First-principles data

compound	symmetry	functional	mean atomic volume [Å³/atom]
In3PAsSb	Cm	PET-MAD-S 1.6 (machine-learned potential)	29.4